Simulation summary

When neutral V_Pd (next to 6 La and 3 Pd) in La3Pd4 (P21/m, No. 11) (supercell of 28 atoms, under lanthanum-rich conditions) is calculated with r2SCAN, the energy of formation is 0.1 eV.
When the (100) surface of LaRhSn3 (I4mm) (7.1 Å film) is calculated with HISS+SOC, the calculated band-gap energy is 0.0 eV.
When P substituting for O (5-fold site) in BaAl2O4 (P6322) (1 in 24) is calculated with r2SCAN, the substitution energy is 7.1 eV.
When Co_Au in Nb3Au2 (I4/mmm, No. 139) (1 of 10 replaced) is calculated with r2SCAN, the substitution energy is 1.0 eV.
When Ga6Al2P4SbAs3 (Cm, No. 8) is calculated with PBEsol, the ΔH_f is -0.3 eV/atom.
We ran PBEsol+D3 on SrMgSe2 (R-3m) and found that its ΔH_f is -1.8 eV/atom.
We ran HISS on the (001) face of molybdenum disilicide (Pnma, No. 62) (d_slab = 12.5 Å) and found that its electronic density of states near the Fermi level (within about 0.2 eV) is 0.116 states/eV per atom.
When the (010) surface of La5YAs6 (C2/m) (12.8 Å film) is calculated with HSE06 (remark: doubtful: it includes the strain energy of another functional's geometry), the surface energy γ is 1.2 J/m2.
When FrZnBi (P-6m2, No. 187) is calculated with HSE06, the electronic density of states near the Fermi level (within about 0.2 eV) is 0.059 states/eV per atom.
When NbRu2RhAl2 (P4mm) is calculated with r2SCAN+rVV10, the electronic density of states near the Fermi level (within about 0.4 eV) is 0.451 states/eV per atom.
We ran HSE06 on neutral V_Os in caesium hexachloroosmate (Fm-3m, No. 225) (periodic cell with 36 atoms) and found that its net spin magnetic moment per cell is 8 μB and its maximum local spin moment is 2.218 μB.
When VMo2CrN4 (P-6m2, No. 187) is calculated with PBEsol, the lowest optical phonon frequency at Γ (imaginary shown as negative) is 132.6 cm⁻¹.
We ran PBEsol on CePtIn (P-62m, No. 189) (remark: doubtful: the average over energy may be far from the value at the Fermi level itself, and can even change the other way) and found that its electronic density of states near the Fermi level (within about 0.4 eV) is 3.423 states/eV per atom.
When VRu3Si2 (P4/mmm, No. 123) is calculated with rMS-RPBEl (remark: doubtful: it includes the strain energy of another functional's geometry), the ΔH_f is -0.6 eV/atom.
When P substituting for S (site 4 of 4) in PbZnS2 (P3m1) (1 in 16) is calculated with r2SCAN+D3(BJ), the lattice parameter a is 3.854 Å, the c lattice constant is 14.98 Å, the mean distance between the dopant and its 3 nearest neighbours is 2.631 Å and the change in average atomic volume is -1.967 %.
When the (11-20) face of InGa3P3Sb (P3m1, No. 156) (d_slab = 10.1 Å) is calculated with LDA, the ionization potential (IP) is 5.1 eV.
We ran PBEsol on Ta_Sr in SrCu2O3 (Cmmm, No. 65) (1 of 6 replaced) and found that its substitution energy is 1.0 eV.
We ran HSE06 on neutral V_Ag in RuAgO3 (Pmmm, No. 47) (30-atom cell, chemical potentials of the pure elements) (remark: doubtful: it includes the strain energy of another functional's geometry) and found that its energy of formation is 0.8 eV.
When Bi2In2Te3S3 (Pm, No. 6) is calculated with HSE06+D3(BJ) (remark: doubtful), the ΔH_mix relative to BiInS3 (R3m) and BiInTe3 (R3m) is 44.02 meV per atom.
When Ba3Ca3As2P4 (P-62m, No. 189) is calculated with rMS-RPBEl, the calculated largest E_g near the Fermi energy is 0.407 eV and the calculated occupied-unoccupied gap is 0.407 eV.
When Ta2RuPt (I4/mmm, No. 139) is calculated with PBEsol, the electronic density of states near the Fermi level (within about 0.4 eV) is 0.722 states/eV per atom.
When Ag4Cu3 (I4/mmm, No. 139) is calculated with EAM (force field), the mean atomic volume is 15 Å³/atom.
We ran r2SCAN+rVV10 on As_P (site 3 of 3) in Ga4Al3P7 (R3, No. 146) (1 of 21 replaced) and found that its substitution energy is 0.2 eV.
We ran PBEsol+DMFT on the (101) face of LaCoSb2 (P4/nmm, No. 129) (d_slab = 8.0 Å) and found that its largest local d moment surviving at long times in the paramagnet is 0.596 μB, its largest instantaneous d-electron local moment is 1.490 μB and its quasi-particle mass in units of the bare band mass is 1.726.
When Ta2PdS6 (C2/m) is calculated with TM, the electronic density of states near the Fermi level (within about 0.4 eV) is 0.127 states/eV per atom.
When the (001) face of TlZnCl3 (C2/m, No. 12) (d_slab = 14.6 Å) is calculated with PBEsol, the electron affinity (EA) is 3.0 eV.
When neutral V_Pd (site 2 of 7) in Pt5Pd7 (Cm, No. 8) (supercell of 36 atoms, under palladium-rich conditions) is calculated with PBEsol, the energy of formation is 1.3 eV.
When B substituting for C (site 1 of 2) in V4GaC3 (P63/mmc) (16.7% B) is calculated with r2SCAN, the electronic density of states near the Fermi level (within about 0.4 eV) is 0.406 states/eV per atom.
We ran PBEsol on the (110) face of ScNi2Ga (Fm-3m, No. 225) (d_slab = 8.4 Å) and found that its electronic density of states near the Fermi level (within about 0.2 eV) is 0.673 states/eV per atom.
When Ca6NiSb2 (P-62m) is calculated with LDA, the electronic density of states near the Fermi level (within about 0.2 eV) is 0.713 states/eV per atom.
We ran r2SCAN on the (0001) face of MoPt3Ni3 (P63/m, No. 176) (d_slab = 6.4 Å) and found that its average nearest-neighbour interatomic distance is 2.528 Å, its slab thickness between the outermost nuclei is 4.385 Å and its smallest interatomic separation is 2.471 Å.
When a neutral Ge vacancy in La3Ga3Ge (Imm2) (35-atom cell) is calculated with r2SCAN, the electronic density of states near the Fermi level (within about 0.4 eV) is 0.740 states/eV per atom.